First-principles data

* Ni2Al3 (P-3m1), free-standing 1.4 nm thick (11-20) film, 7 atomic layers, 300 K, current along [0001]: r2SCAN (remark: not checked against measurements) ballistic-limit G/W (chemical potential shift Δμ = -0.2 eV) 10.5 G₀/nm, ballistic-limit G/W (chemical potential shift Δμ = -0.1 eV) 10.2 G₀/nm, ballistic-limit G/W (chemical potential shift Δμ = +0.1 eV) 9.70 G₀/nm, ballistic-limit G/W (chemical potential shift Δμ = +0.2 eV) 9.32 G₀/nm
* In-doped layered hexagonal GaN (8.33% of cation sites, layers held flat), clamped to the wurtzite phase's (0001) plane at +3% biaxial strain, one quasi-random Ga44In4N48 cell: r2SCAN+rVV10 (remark: not checked against measurements) a lattice parameter 3.303 angstrom, c-axis lattice parameter 4.816 angstrom